compound	case	functional	remark	tilt of the tails from the surface normal [degrees]
bare Cu(100)	ordered monolayer of the carboxylic acid C7H5F9O2 (R-COOH → RCOO* + ½ H2, R = 1H,1H,2H,2H-perfluorohexyl), 2.25 molecules per nm², 1 per cell	rev-vdW-DF2	this kind of calculation missed its lab check; such tilts were far too large	67
pristine W(110)	ordered monolayer of the phosphonic acid C6H2F5O3P (R-PO(OH)2 → RPO3H* + ½ H2, R = pentafluorophenyl), molecules packed at 2.83 per nm², 1 to a cell	rev-vdW-DF2	this kind of calculation missed its lab check; such tilts were far too large	4
bare GaN(10-10) surface	ordered monolayer of the phosphonic acid C12H11O3P (R-PO(OH)2 → RPO3H* + H*, R = biphenyl-4-yl, H* on a surface anion), molecules packed at 3.04 per nm², 1 to a cell	rev-vdW-DF2	this kind of calculation missed its lab check; such tilts were far too large; protons moved, so the layer isn't quite the equation's product	44
pristine Ta(110)	ordered monolayer of the alcohol C8H18O (R-OH → RO* + ½ H2, R = octyl), molecules packed at 4.35 per nm², 1 to a cell	rev-vdW-DF2	this kind of calculation missed its lab check; such tilts were far too large	36
adsorbate-free α-Al2O3(0001)	ordered monolayer of the phosphonic acid C7H9O3P (R-PO(OH)2 → RPO3H* + H*, R = benzyl, H* on a surface anion), molecules packed at 2.56 per nm², 1 to a cell	rev-vdW-DF2	this kind of calculation missed its lab check; such tilts were far too large; protons moved, so the layer isn't quite the equation's product; includes a rearrangement of the surface	61
bare Pd(111)	ordered monolayer of the amine C8H19N (R-NH2 → RNH2*, R = octyl), 3.81 molecules per nm², 1 per cell	rev-vdW-DF2	this kind of calculation missed its lab check; r2SCAN+rVV10's magnetism here may be an artefact; such tilts were far too large	49